DFT results

With rev-vdW-DF2, we obtain for tetragonal Mo$_{2}$N (I4$_{1}$/amd, #141) (remark: has imaginary modes) a maximum phonon frequency without LO-TO splitting of 630 cm^-1, a zero-point vibrational energy of 0.053 eV/atom and a vibrational contribution to the molar entropy at 298 K, per mole of formula units of 77.6 J/(mol K). With rev-vdW-DF2, we obtain for WOF4 (I4) (remark: has imaginary modes) a maximum phonon frequency without LO-TO splitting of 1051 cm^-1, a zero-point vibrational energy of 0.062 eV/atom and a vibrational contribution to the molar entropy at 298 K, per mole of formula units of 154.9 J/(mol K). Calculations on monoclinic CoP$_{2}$ (P2$_{1}$/c, #14) with rev-vdW-DF2 yield a maximum phonon frequency without LO-TO splitting of 481 cm^-1, a zero-point vibrational energy of 0.059 eV/atom and a vibrational contribution to the molar entropy at 298 K, per mole of formula units of 54.6 J/(mol K). With rev-vdW-DF2, we obtain for MnP-type PdSi a maximum phonon frequency without LO-TO splitting of 360 cm^-1, a zero-point vibrational energy of 0.038 eV/atom and a vibrational contribution to the molar entropy at 298 K, per mole of formula units of 59.0 J/(mol K). Calculations on α-WCl$_{6}$ with rev-vdW-DF2 (remark: has imaginary modes) yield a maximum phonon frequency without LO-TO splitting of 392 cm^-1, a zero-point vibrational energy of 0.033 eV/atom and a vibrational contribution to the molar entropy at 298 K, per mole of formula units of 253.4 J/(mol K). Calculations on γ-CuBr (F-43m, #216) with rev-vdW-DF2 yield a maximum phonon frequency without LO-TO splitting of 167 cm^-1, a zero-point vibrational energy of 0.019 eV/atom and a vibrational contribution to the molar entropy at 298 K, per mole of formula units of 94.1 J/(mol K). With rev-vdW-DF2, we obtain for orthorhombic IrF$_{4}$ (Fdd2, #43) (remark: open d shells are described poorly without a U) a maximum phonon frequency without LO-TO splitting of 646 cm^-1, a zero-point vibrational energy of 0.056 eV/atom and a vibrational contribution to the molar entropy at 298 K, per mole of formula units of 122.3 J/(mol K). With rev-vdW-DF2, we obtain for orthorhombic Pd$_{3}$Si (Pnma, #62) a maximum phonon frequency without LO-TO splitting of 381 cm^-1, a zero-point vibrational energy of 0.033 eV/atom and a vibrational contribution to the molar entropy at 298 K, per mole of formula units of 133.8 J/(mol K).